Relaxed structures from a DFT study of interstitial H near the interface of Al2SiO5 on GaN(0001)

They can include metastable forms and reference structures, such as a clean host or a free molecule. Learned potentials proposed many of the starting structures, and made any amorphous part.

A periodic cell (Al60Ga150H9N150O152Si30, net moment 1 μB), relaxed in HSE06:
551
Lattice="11.037 11.47 0 -11.92 11.47 0 0.5053 -0.5656 23.5528" pbc="T T T"
N -10.491 10.138 0.049
N -8.336 12.398 0.033
N 3.142 12.393 0.037
N 0.467 1.665 0.073
N 2.69 3.965 0.086
N -3.411 5.545 0.082
N -1.205 7.839 0.062
N -4.249 8.604 0.051
N 7.233 8.603 0.056
N 0.988 10.131 0.051
N -2.103 10.87 0.078
N 9.374 10.869 0.092
N 0.025 13.132 0.065
N 2.253 15.432 0.098
N -3.847 17.022 0.084
N -1.641 19.315 0.074
Ga 3.631 7.528 0.546
Ga -3.464 12.197 0.493
Ga 8.005 12.173 0.537
Ga -6.537 12.967 0.496
Ga 4.937 12.966 0.5
Ga 3.19 19.007 0.535
Ga 1.397 5.289 0.611
Ga -1.609 5.998 0.604
Ga -4.788 6.824 0.627
Ga -5.635 9.835 0.562
Ga 5.84 9.823 0.576
Ga -8.666 10.559 0.595
Ga 2.811 10.553 0.6
Ga -4.35 15.202 0.55
Ga 7.12 15.208 0.58
Ga -7.416 15.984 0.583
Ga 4.068 15.982 0.576
Ga 0.977 16.768 0.637
Ga -2.049 17.474 0.622
Ga -5.228 18.292 0.634
Ga -0.784 3.006 0.67
Ga 0.575 8.326 0.654
Ga -2.547 9.079 0.721
Ga -11.816 11.38 0.727
Ga -0.337 11.378 0.72
Ga -9.675 13.666 0.694
Ga 1.798 13.661 0.696
Ga -1.236 14.471 0.65
Ga 0.141 19.802 0.663
Ga -2.988 20.547 0.732
N -3.884 3.738 2.535
N -7.861 7.559 2.529
N 3.613 7.557 2.538
N -5.63 9.881 2.525
N 5.844 9.877 2.538
N -3.449 12.159 2.477
N 8.024 12.15 2.504
N -6.521 12.917 2.475
N 4.955 12.914 2.481
N -4.323 15.209 2.517
N 4.072 15.962 2.549
N -0.788 2.979 2.606
N 1.42 5.292 2.568
N -1.654 6.034 2.565
N -4.755 6.807 2.582
N 0.56 8.328 2.587
N -2.532 9.098 2.637
N -8.721 10.618 2.554
N 2.757 10.615 2.561
N -11.826 11.378 2.641
N -0.346 11.376 2.636
N -9.628 13.663 2.614
N 1.851 13.658 2.619
N -1.231 14.447 2.595
N -7.411 15.967 2.552
N 0.986 16.761 2.584
N -2.096 17.505 2.574
N -5.199 18.278 2.589
N 0.119 19.8 2.593
N -2.976 20.567 2.645
Ga -2.569 2.464 3.184
Ga 2.748 4 3.191
Ga -0.336 4.768 3.22
Ga -3.432 5.526 3.187
Ga -6.532 6.284 3.168
Ga 4.945 6.285 3.177
Ga 1.88 7.056 3.231
Ga -1.206 7.812 3.228
Ga -4.323 8.592 3.201
Ga 7.155 8.591 3.215
Ga -7.396 9.337 3.169
Ga 4.077 9.335 3.184
Ga -10.473 10.113 3.235
Ga 1.002 10.111 3.236
Ga -2.13 10.896 3.223
Ga 9.351 10.892 3.237
Ga -5.204 11.657 3.166
Ga 6.267 11.652 3.184
Ga -8.272 12.397 3.19
Ga 3.203 12.392 3.201
Ga -3.011 13.936 3.175
Ga -6.087 14.698 3.164
Ga 5.388 14.694 3.175
Ga 2.311 15.464 3.194
Ga -0.777 16.234 3.216
Ga -3.875 16.993 3.187
Ga 1.446 18.528 3.228
Ga -1.648 19.282 3.232
Ga 0.532 1.699 3.256
Ga 0.086 13.168 3.252
N -2.552 2.459 5.137
N 2.747 3.991 5.149
N -3.426 5.521 5.144
N -6.526 6.284 5.127
N 4.95 6.289 5.135
N -7.395 9.344 5.128
N 4.076 9.348 5.147
N 6.281 11.649 5.142
N -5.196 11.652 5.127
N -8.28 12.405 5.142
N -2.995 13.933 5.13
N -6.083 14.701 5.123
N 5.396 14.694 5.132
N -3.87 16.993 5.143
N 0.543 1.695 5.196
N -0.331 4.758 5.163
N 1.873 7.058 5.177
N -1.207 7.825 5.175
N -4.316 8.59 5.152
N 7.159 8.594 5.165
N -10.482 10.116 5.178
N 0.992 10.118 5.183
N -2.112 10.889 5.167
N 9.367 10.888 5.176
N 3.196 12.397 5.159
N 0.099 13.163 5.196
N 2.307 15.453 5.151
N -0.775 16.227 5.16
N 1.436 18.523 5.168
N -1.655 19.294 5.172
Ga 0.101 -0.093 5.824
Ga 2.32 2.208 5.804
Ga -0.789 2.975 5.79
Ga -3.876 3.732 5.772
Ga 4.513 4.509 5.773
Ga 1.436 5.268 5.797
Ga -1.657 6.034 5.778
Ga -4.766 6.798 5.764
Ga 6.711 6.799 5.772
Ga -7.829 7.564 5.786
Ga 3.646 7.564 5.798
Ga 0.56 8.338 5.824
Ga -2.549 9.097 5.789
Ga 8.93 9.098 5.801
Ga -5.642 9.865 5.781
Ga 5.832 9.865 5.8
Ga -8.705 10.619 5.794
Ga 2.758 10.615 5.82
Ga -0.344 11.377 5.826
Ga -3.435 12.159 5.79
Ga 8.045 12.157 5.803
Ga -6.524 12.925 5.776
Ga 4.955 12.919 5.791
Ga 1.874 13.675 5.809
Ga -1.231 14.445 5.786
Ga -4.32 15.207 5.767
Ga 4.073 15.976 5.771
Ga 0.995 16.735 5.789
Ga -2.101 17.505 5.779
Ga 0.117 19.798 5.804
N -0.783 2.975 7.738
N -3.872 3.728 7.726
N 4.507 4.513 7.727
N 1.441 5.271 7.744
N -1.642 6.036 7.72
N -4.768 6.796 7.714
N 6.709 6.8 7.722
N -7.827 7.559 7.73
N 3.65 7.563 7.745
N -2.541 9.093 7.742
N -5.639 9.867 7.733
N -8.696 10.618 7.744
N -3.42 12.159 7.739
N -6.532 12.933 7.725
N 4.949 12.925 7.74
N -1.222 14.446 7.735
N -4.317 15.206 7.721
N 4.067 15.976 7.723
N 0.998 16.733 7.734
N -2.088 17.508 7.722
N 0.127 19.797 7.743
N 0.104 -0.103 7.779
N 2.317 2.204 7.77
N 0.573 8.355 7.776
N 8.938 9.098 7.752
N 5.832 9.872 7.754
N 2.751 10.611 7.784
N -0.349 11.372 7.79
N 8.062 12.157 7.751
N 1.868 13.667 7.777
Ga -3.423 5.531 8.303
Ga -5.201 11.665 8.34
Ga -3.867 17.006 8.312
Ga 0.534 1.693 8.379
Ga -2.538 2.468 8.388
Ga 2.758 4 8.396
Ga -0.321 4.755 8.357
Ga -6.529 6.278 8.392
Ga 4.952 6.282 8.404
Ga 1.894 7.055 8.388
Ga -1.199 7.823 8.356
Ga -4.316 8.579 8.354
Ga 7.164 8.583 8.367
Ga -7.396 9.324 8.412
Ga 4.075 9.327 8.43
Ga -10.453 10.106 8.391
Ga -2.127 10.868 8.416
Ga 9.365 10.873 8.435
Ga 6.29 11.665 8.37
Ga -8.276 12.39 8.405
Ga 3.203 12.387 8.41
Ga 0.083 13.165 8.386
Ga -2.983 13.945 8.37
Ga -6.095 14.718 8.361
Ga 5.386 14.715 8.365
Ga 2.315 15.468 8.384
Ga -0.766 16.229 8.353
Ga 1.455 18.517 8.373
Ga -1.642 19.296 8.364
Ga 0.994 10.135 8.468
N -3.401 5.546 10.228
N -3.845 17.022 10.24
N 0.516 1.698 10.333
N -0.306 4.755 10.311
N -6.53 6.251 10.35
N 1.899 7.053 10.321
N -1.165 7.811 10.291
N -4.32 8.567 10.294
N 7.157 8.574 10.302
N -10.4 10.083 10.335
N -5.206 11.698 10.265
N 6.291 11.699 10.302
N -2.971 13.964 10.331
N -6.101 14.736 10.309
N 5.379 14.733 10.312
N -0.754 16.225 10.305
N 1.469 18.496 10.305
N -1.61 19.288 10.307
N -2.526 2.49 10.359
N 2.748 4.003 10.366
N 4.95 6.261 10.365
N -7.376 9.286 10.362
N 4.075 9.301 10.384
N -2.167 10.863 10.394
N 9.346 10.879 10.411
N -8.28 12.386 10.385
N 3.199 12.381 10.379
N 0.06 13.163 10.351
N 2.303 15.463 10.351
N 0.98 10.171 10.484
Ga -1.646 6.041 10.842
Ga 2.28 2.199 10.903
Ga -3.876 3.798 10.855
Ga -4.754 6.778 10.878
Ga 6.728 6.79 10.899
Ga 0.584 8.322 10.938
Ga -5.619 9.881 10.891
Ga 5.855 9.88 10.9
Ga -6.515 12.938 10.935
Ga 4.962 12.936 10.937
Ga 1.845 13.668 10.877
Ga -4.319 15.268 10.852
Ga 0.996 16.757 10.948
Ga -2.086 17.516 10.851
Ga 0.164 19.779 10.907
Ga 0.149 -0.141 11.01
Ga -0.762 2.996 10.962
Ga 4.505 4.508 11.042
Ga 1.438 5.3 10.96
Ga -2.558 9.021 10.991
Ga 8.929 9.05 11.015
Ga -0.434 11.408 11.039
Ga -3.48 12.189 10.953
Ga 8.03 12.182 11.015
Ga -1.221 14.477 10.968
Ga 4.058 15.973 11.035
Ga -7.831 7.516 11.091
Ga 3.642 7.522 11.107
Ga -8.65 10.57 11.079
Ga 2.817 10.59 11.117
H -2.421 8.689 12.481
H 8.951 8.722 12.512
O -5.476 10.341 12.606
O 6.003 10.276 12.629
O -3.941 3.872 12.707
O -1.696 5.695 12.691
O -4.625 6.437 12.668
O 1.764 13.575 12.739
O -4.345 15.315 12.701
O -2.129 17.157 12.702
O -5.062 17.913 12.697
O 0.521 19.632 12.736
O 2.21 2.176 12.777
O 0.944 8.191 12.751
O -3.582 12.561 12.825
O -6.466 13.304 12.796
O 4.965 13.311 12.796
O -0.394 3.176 12.895
O 4.176 4.177 12.923
O 1.178 5.464 12.865
O 3.558 7.082 12.883
O -8.207 10.398 12.862
O 3.284 10.466 12.894
O -0.848 11.852 12.894
O 7.839 12.611 12.9
O -0.835 14.636 12.879
O 3.694 15.646 12.907
O 0.74 16.918 12.851
O 3.119 18.542 12.871
O 10.468 11.92 13.419
Al -4.81 13.747 13.41
Al 6.591 13.799 13.418
Al -0.357 4.864 13.485
Al -3.286 5.449 13.511
Al 0.152 13.256 13.51
Al -0.784 16.31 13.48
Al -3.73 16.925 13.5
Al 0.627 1.895 13.615
Al -8.055 13.734 13.603
Al 3.381 13.732 13.605
H 10.978 11.136 13.676
Al 2.159 6.658 13.792
Al 1.697 18.138 13.76
Al -2.429 11.657 13.874
O -3.341 10.089 14.005
Si -5.028 10.079 14.09
Si 6.39 10.066 14.134
O 8.075 10.16 14.13
Si 0.546 8.823 14.181
Al 8.783 11.816 14.202
Si 0.094 20.276 14.153
Al -5.137 7.05 14.266
Al 6.367 7.065 14.311
Si -8.633 10.797 14.344
O -10.191 10.217 14.409
O 1.302 10.222 14.434
Si 2.838 10.822 14.383
Si 3.812 16.256 14.433
O -1.441 20.419 14.427
Si 4.292 4.775 14.452
O -0.986 8.839 14.501
O -3.365 7.03 14.625
O -5.534 8.653 14.624
O -8.49 12.362 14.591
O 2.961 12.391 14.647
O -3.786 18.578 14.645
O 5.897 8.648 14.694
O 5.575 5.609 14.846
O 5.106 17.076 14.819
O -2.665 4.479 14.864
Al -2.654 8.628 14.853
Al 8.838 8.702 14.905
O -3.203 16.001 14.894
O 2.971 5.53 15.108
O 1.186 7.564 15.079
O -4.793 13.87 15.084
O 6.596 13.909 15.091
O -7.828 14.73 15.14
O 3.603 14.751 15.131
O 2.499 17.018 15.093
O 0.682 19.009 15.059
O -5.443 11.187 15.156
O 5.967 11.212 15.159
O 0.312 13.205 15.186
O 0.806 1.83 15.287
O -0.264 5.298 15.261
O -0.742 16.724 15.257
O -2.199 12.21 15.458
O 9.134 12.397 15.737
O -7.951 10.294 15.81
O 3.517 10.312 15.847
Si -1.684 4.808 16.03
Si -2.169 16.247 16.027
Al 0.126 6.796 16.426
O -2.867 9.243 16.416
Al -0.349 18.23 16.435
O 8.711 9.343 16.478
Al 1.064 0.883 16.645
Al -6.311 11.112 16.636
Al 0.594 12.283 16.554
Si -5.233 13.914 16.578
Si 6.15 13.92 16.587
Al 5.137 11.143 16.665
Al 3.106 13.909 16.747
O -6.607 13.008 16.834
O 4.775 13.018 16.825
Al -8.282 13.917 16.774
O -1.827 14.849 16.828
O -1.313 3.473 16.917
O -1.787 6.163 16.941
O -10.709 10.625 16.872
O 0.755 10.577 16.877
O 1.33 14.996 16.932
O 1.831 3.558 17.023
Al 2.825 5.097 16.983
Al -2.437 12.817 17.002
Al 2.336 16.544 16.957
O -2.211 17.6 16.963
O -5.276 15.362 17.231
O 6.111 15.373 17.232
O -9.205 12.48 17.309
O 2.201 12.466 17.313
Al 8.989 13.06 17.282
O 1.479 6.212 17.422
O -0.306 8.162 17.422
Al -8.822 10.661 17.364
Al 2.638 10.664 17.398
O 1.021 17.672 17.416
O -0.748 19.65 17.368
O -4.141 13.075 17.533
O 7.184 13.054 17.56
Al 0.298 3.291 17.747
O 4.059 3.928 17.746
O 3.894 6.628 17.717
Al -0.216 14.714 17.652
O 3.446 18.097 17.694
O -4.771 6.779 17.764
O 6.717 6.787 17.751
Si -3.337 9.701 17.833
O -4.944 10.137 17.767
O 6.54 10.155 17.796
O 3.528 15.376 17.766
Si 8.162 9.759 17.887
O -0.635 12.865 17.858
Si -0.046 20.922 17.95
O -0.116 1.445 17.971
Si 0.393 9.439 17.989
Al -3.044 6.736 18.229
O -9.454 9.076 18.171
O 2.025 9.08 18.217
O -7.265 10.806 18.186
O 4.2 10.821 18.22
O -2.554 11.189 18.231
Al -3.48 18.221 18.241
O 8.882 11.246 18.385
Al 1.969 18.816 18.449
Si -6.167 6.905 18.535
Si 5.329 6.911 18.54
Al 2.412 7.349 18.472
Al -6.318 15.573 18.601
Al 5.081 15.562 18.611
O -3.031 8.445 18.816
O 8.444 8.457 18.83
O -0.604 15.568 19.111
O -2.291 2.516 19.175
O -0.117 4.099 19.237
O -2.626 5.284 19.24
Al -6.044 10.067 19.209
Al 5.427 10.07 19.228
O -0.232 10.222 19.216
Al -1.177 11.638 19.248
O -0.672 21.682 19.192
O -6.524 8.314 19.277
O 4.962 8.313 19.282
Al 10.328 11.642 19.295
O -3.076 16.786 19.27
Al -4.378 13.202 19.394
Al 7.073 13.199 19.403
O -2.755 14.017 19.455
Si -1.717 4.041 19.609
O 5.397 5.597 19.562
O -5.713 14.297 19.648
Si -2.141 15.56 19.643
O 4.911 17.065 19.565
O 5.753 14.316 19.665
O -4.836 11.559 19.974
O 6.592 11.582 20.035
O 2.054 6.959 20.069
O 1.623 18.438 20.05
O -0.803 0.917 20.948
O -1.229 12.382 20.9
O -6.143 10.032 21.075
O 5.334 10.003 21.094
O -1.41 3.729 21.237
O 1.428 2.56 21.3
O 2.311 4.727 21.304
O -2.109 7.315 21.305
O -3.457 9.853 21.346
O -10.198 11.094 21.311
O 1.3 11.087 21.32
O -4.251 13.452 21.347
O 7.296 13.532 21.288
O 0.985 14.038 21.325
O -1.769 15.288 21.272
O 1.878 16.201 21.323
O -2.532 18.77 21.317
O -5.146 7.508 21.357
O 6.349 7.493 21.363
O -8.564 9.05 21.373
O 2.918 9.023 21.385
O 8.019 9.844 21.353
O -7.308 14.108 21.417
O 4.178 14.127 21.429
Al 0.44 4.219 21.503
Al -5.83 5.889 21.519
Al 5.672 5.871 21.52
O 0.227 6.001 21.456
Si 2.426 6.351 21.504
O 4.053 6.668 21.506
Al -6.883 8.445 21.536
Al 4.601 8.425 21.55
O 0.228 8.633 21.463
Si -4.737 10.803 21.478
Si 6.731 10.779 21.5
Al -2.478 13.623 21.53
Si -5.675 14.411 21.517
Si 5.814 14.442 21.504
O -5.216 15.952 21.51
O 6.259 15.984 21.512
O -0.14 17.504 21.488
Si 1.956 17.832 21.5
O 3.591 18.16 21.517
O -0.219 20.12 21.466
Al 0.029 15.704 21.603
Al -2.023 2.104 21.667
Al -3.566 8.141 21.706
Al 7.925 8.13 21.71
Al 0.841 0.998 21.778
Al 3.048 3.214 21.795
Si -9.971 9.592 21.829
Si 1.511 9.58 21.831
Al 0.394 12.459 21.762
Al 2.611 14.686 21.806
Si -0.623 7.305 21.857
Si -1.048 18.786 21.874
H -2.963 4.981 22.617
H -1.59 10.225 22.615
H 9.876 10.23 22.628
H -7.88 11.833 22.567
H 3.594 11.826 22.572
H -3.385 16.472 22.619
N -4.748 11.13 23.251
N 6.73 11.126 23.263
N 2.304 6.517 23.365
N -2.453 13.406 23.428
N -5.607 14.162 23.419
N 5.887 14.156 23.404
N 1.866 17.994 23.379
N -2.022 1.917 23.509
N 0.194 4.156 23.482
N -6.012 5.717 23.537
N 5.471 5.715 23.538
N -6.855 8.744 23.5
N 4.622 8.732 23.51
N -0.23 15.64 23.528
